Relaxed structures from a DFT study of these cases:
- hydridodimethylaluminium adsorbed on amorphous SiO2 with 4.1 OH per nm²
- the reaction O-H* + AlHMe2 → O-AlHMe* + CH4 (AlHMe2 = hydridodimethylaluminium) on amorphous SiO2 with 4.1 OH per nm²
- the reaction AlHMe2 → AlC2H6* + H* (AlHMe2 = hydridodimethylaluminium) on amorphous SiO2 with 4.1 OH per nm²

They can include metastable forms and reference structures, such as a clean host or a free molecule. Learned potentials proposed many of the starting structures, and made any amorphous part.

A slab (AlCH15O60Si29), relaxed in r2SCAN+rVV10 with the first 34 atoms held:
106
Lattice="12.0481 0 0 -0.1842 12.0409 0 0 0 30" pbc="T T F"
H 6.495 8.504 6
H 1.397 2.37 6.221
H 5.891 4.253 6.189
H 11.44 11.547 6.236
O 0.269 11.59 6.618
O 0.771 2.226 6.933
O 8.161 3.645 7.092
H 10.634 4.226 7.212
Si 6.606 3.958 7.436
Si 6.571 8.685 7.449
Si 0.771 0.764 7.654
O 7.192 10.182 7.744
H 2.94 4.14 7.884
Si 9.444 3.98 8.027
O 5.941 2.668 8.148
O 7.549 7.546 8.092
O 5.076 8.57 8.086
O 2.237 0.405 8.21
O 6.488 5.182 8.481
O 9.145 0.083 8.704
O 11.695 0.874 8.784
O 9.067 5.368 8.81
O 3.884 10.753 8.875
O 9.703 2.679 8.951
Si 7.654 6.183 8.968
Si 7.948 10.878 9.001
Si 3.326 0.06 9.347
Si 10.2 1.178 9.301
Si 4.285 9.267 9.312
O 8.806 9.659 9.647
O 2.968 8.441 9.835
O 6.863 11.426 10.101
O 5.329 9.28 10.562
O 2.308 11.819 10.685
Si 2.994 4.289 9.331
O 2.974 5.884 9.463
O 4.476 1.167 9.666
Si 5.363 2.525 9.68
O 4.373 3.753 9.983
O 1.792 3.564 10.15
O 7.314 6.448 10.524
Si 2.842 7.018 10.576
O 10.31 1.074 10.904
O 6.498 2.662 10.866
Si 9.229 9.499 11.205
O 1.41 6.793 11.302
O 10.726 9.994 11.462
O 11.726 3.221 11.575
O 4.149 7.013 11.555
Si 1.297 3.285 11.673
O 9.012 7.991 11.715
Si 7.097 11.467 11.708
O 9.032 3.162 11.797
Si 10.437 2.325 11.935
Si 7.655 7.133 11.932
Si 4.948 8.398 11.905
Si 2.027 0.272 12.149
O 7.869 0.864 12.085
Si 7.591 2.443 12.056
O 8.236 10.405 12.096
O 1.972 1.904 12.226
O 0.348 11.781 12.366
O 6.403 8.015 12.489
O 1.692 4.553 12.628
O 5.862 11.198 12.714
Si 1.169 6.096 12.757
O 3.92 9.222 12.832
Si 11.482 10.532 12.786
O 7.969 6.072 13.103
O 11.7 6.118 13.346
O 0.293 9.264 13.284
O 2.772 11.6 13.274
O 10.669 1.767 13.421
O 7.229 2.769 13.633
O 1.962 7.118 13.753
O 10.444 11.136 13.892
Si 3.341 10.234 13.959
Si 1.158 8.411 14.367
Si 5.937 11.192 14.365
Si 10.329 0.592 14.481
H 7.58 4.272 14.636
Si 8.206 6.401 14.676
H 8.028 10.522 14.739
O 8.743 0.735 14.773
O 6.198 0.672 14.866
Si 7.433 1.7 14.923
Si 11.296 6.441 14.918
O 2.258 9.467 14.891
O 7.128 10.214 14.899
O 4.565 10.594 14.932
O 9.725 6.817 14.968
H 7.153 8.362 15.205
O 7.934 4.891 15.317
O 7.168 7.4 15.353
O 0.095 7.76 15.398
O 11.228 0.74 15.808
O 11.671 5.208 15.868
H 10.995 4.575 16.181
H 11.138 1.548 16.322
O 7.462 2.523 16.263
H 9.934 3.561 16.688
Al 8.348 3.883 16.88
C 7.778 4.869 18.438
H 6.702 5.062 18.423
H 8.277 5.841 18.501
H 8.003 4.342 19.368

A slab (AlC2H19O60Si29), relaxed in r2SCAN+rVV10 with the first 34 atoms held:
111
Lattice="12.0481 0 0 -0.1842 12.0409 0 0 0 30" pbc="T T F"
H 6.495 8.504 6
H 1.397 2.37 6.221
H 5.891 4.253 6.189
H 11.44 11.547 6.236
O 0.269 11.59 6.618
O 0.771 2.226 6.933
O 8.161 3.645 7.092
H 10.634 4.226 7.212
Si 6.606 3.958 7.436
Si 6.571 8.685 7.449
Si 0.771 0.764 7.654
O 7.192 10.182 7.744
H 2.94 4.14 7.884
Si 9.444 3.98 8.027
O 5.941 2.668 8.148
O 7.549 7.546 8.092
O 5.076 8.57 8.086
O 2.237 0.405 8.21
O 6.488 5.182 8.481
O 9.145 0.083 8.704
O 11.695 0.874 8.784
O 9.067 5.368 8.81
O 3.884 10.753 8.875
O 9.703 2.679 8.951
Si 7.654 6.183 8.968
Si 7.948 10.878 9
Si 3.326 0.06 9.346
Si 10.2 1.178 9.301
Si 4.285 9.267 9.312
O 8.806 9.659 9.647
O 2.968 8.441 9.835
O 6.863 11.426 10.101
O 5.329 9.28 10.562
O 2.308 11.819 10.685
Si 3.006 4.296 9.33
O 2.998 5.891 9.465
O 4.472 1.166 9.663
Si 5.361 2.521 9.666
O 4.378 3.75 9.986
O 1.802 3.588 10.157
O 7.317 6.421 10.534
Si 2.847 7.022 10.577
O 6.53 2.65 10.8
O 10.346 1.089 10.902
Si 9.202 9.475 11.215
O 1.409 6.788 11.294
O 10.693 9.982 11.496
O 11.733 3.263 11.563
O 4.135 7.03 11.578
Si 1.301 3.303 11.674
O 8.996 7.962 11.715
Si 7.108 11.49 11.706
O 9.055 3.178 11.786
Si 10.46 2.344 11.928
Si 4.959 8.404 11.912
O 7.946 0.874 12.022
Si 7.614 2.448 11.988
Si 7.651 7.087 11.96
Si 2.016 0.278 12.143
O 8.193 10.374 12.103
O 1.957 1.911 12.221
O 0.344 11.771 12.362
O 6.407 8.001 12.491
O 1.698 4.565 12.649
O 5.877 11.323 12.744
Si 1.186 6.113 12.758
Si 11.45 10.552 12.805
O 3.971 9.26 12.854
O 7.93 6.042 13.157
O 0.26 9.288 13.335
O 2.772 11.622 13.27
O 10.73 1.795 13.411
O 11.723 6.125 13.369
O 7.129 2.771 13.51
O 1.976 7.154 13.737
O 10.413 11.193 13.89
Si 3.37 10.277 13.963
Si 1.184 8.444 14.372
Si 5.951 11.275 14.396
Si 10.33 0.656 14.492
H 8.028 10.455 14.62
O 8.739 0.886 14.737
Si 8.239 6.45 14.711
O 9.7 7.173 14.741
Si 7.411 1.806 14.798
Si 11.198 6.607 14.85
O 2.288 9.493 14.888
O 7.124 10.265 14.894
O 4.569 10.682 14.947
O 6.218 0.746 14.956
H 7.031 8.313 15.18
O 7.108 7.366 15.373
O 0.15 7.761 15.425
O 8.368 5.07 15.584
O 11.16 0.801 15.852
H 7.659 3.755 15.888
H 9.268 4.934 15.942
O 11.074 5.344 15.871
O 7.466 2.786 16.112
H 11.817 4.804 16.145
H 10.78 1.439 16.499
H 9.936 2.559 17.233
H 8.208 11.801 17.369
Al 8.398 2.334 17.79
H 6.826 0.304 17.965
C 7.906 0.456 18.058
H 7.967 4.762 18.57
C 7.815 3.763 18.988
H 8.175 0.129 19.068
H 6.751 3.678 19.233
H 8.358 3.737 19.938

A slab (AlC2H19O60Si29), relaxed in r2SCAN+rVV10 with the first 34 atoms held:
111
Lattice="12.0481 0 0 -0.1842 12.0409 0 0 0 30" pbc="T T F"
H 6.495 8.504 6
H 1.397 2.37 6.221
H 5.891 4.253 6.189
H 11.44 11.547 6.236
O 0.269 11.59 6.618
O 0.771 2.226 6.933
O 8.161 3.645 7.092
H 10.634 4.226 7.212
Si 6.606 3.958 7.436
Si 6.571 8.685 7.449
Si 0.771 0.764 7.654
O 7.192 10.182 7.744
H 2.94 4.14 7.884
Si 9.444 3.98 8.027
O 5.941 2.668 8.148
O 7.549 7.546 8.092
O 5.076 8.57 8.086
O 2.237 0.405 8.21
O 6.488 5.182 8.481
O 9.145 0.083 8.704
O 11.695 0.874 8.784
O 9.067 5.368 8.81
O 3.884 10.753 8.875
O 9.703 2.679 8.951
Si 7.654 6.183 8.968
Si 7.948 10.878 9.001
Si 3.326 0.06 9.347
Si 10.2 1.178 9.301
Si 4.285 9.267 9.312
O 8.806 9.659 9.647
O 2.968 8.441 9.835
O 6.863 11.426 10.101
O 5.329 9.28 10.562
O 2.308 11.819 10.685
Si 2.963 4.287 9.346
O 3.004 5.883 9.488
Si 5.333 2.519 9.638
O 4.473 1.154 9.655
O 4.328 3.718 9.995
O 1.742 3.598 10.184
O 7.368 6.435 10.542
Si 2.893 7.024 10.598
O 6.564 2.657 10.672
O 10.293 1.086 10.909
Si 9.305 9.508 11.191
O 1.501 6.755 11.378
O 10.857 9.877 11.36
O 4.19 7.051 11.586
O 11.688 3.183 11.676
Si 1.258 3.253 11.701
O 9.044 8.017 11.733
Si 7.197 11.545 11.69
O 9.001 3.22 11.815
Si 7.528 2.53 11.949
Si 5.028 8.415 11.918
Si 10.359 2.311 11.972
Si 7.722 7.111 11.962
O 7.892 0.967 12.099
O 8.391 10.528 12.064
Si 2 0.232 12.157
O 1.926 1.865 12.228
O 0.337 11.705 12.443
O 6.483 8.036 12.477
O 1.667 4.487 12.701
Si 11.677 10.268 12.708
O 5.974 11.286 12.715
Si 1.24 6.049 12.813
O 0.841 9.165 12.888
O 4.095 9.276 12.902
O 8.006 6.079 13.166
O 6.773 2.991 13.299
O 11.755 6.204 13.342
O 2.825 11.63 13.263
O 10.457 1.713 13.467
O 2.069 6.979 13.887
O 10.738 10.24 14
Si 3.515 10.34 13.971
Si 1.435 8.442 14.209
Si 6.126 11.366 14.351
H 8.173 10.43 14.472
Si 8.231 6.484 14.742
O 6.605 0.822 14.843
Si 6.98 2.387 14.801
Si 11.298 6.701 14.836
O 9.751 7.078 14.817
O 2.479 9.462 14.881
O 7.288 10.343 14.855
O 4.709 10.857 14.927
Si 10.029 1.823 15.018
O 8.58 2.546 15.149
H 7.158 8.473 15.082
O 0.095 8.135 15.177
O 7.162 7.531 15.309
H 8.577 4.388 15.539
H 10.012 0.485 15.617
H 0.952 11.72 15.574
O 8.057 5.187 15.692
Al 11.142 9.885 15.688
O 11.053 2.831 15.818
O 6.081 3.151 15.882
H 11.436 4.733 15.932
O 11.729 5.657 15.974
H 11.871 2.44 16.139
H 6.353 4.059 16.069
C 0.448 11.142 16.356
H 8.84 8.958 16.578
C 9.772 9.365 16.963
H 1.231 10.689 16.969
H -0.074 11.854 17.007
H 10.184 8.61 17.644
H 9.514 10.225 17.591
